* La2SSe2 (P-6m2): PET-OMat-S+D3(BJ) (machine-learned potential) atomic volume 34 A^3/atom
* MgZn2O3 (C2/m), -0.8% uniaxial strain along [100]: rigid-ion Morse (force field) atomic volume 9 A^3/atom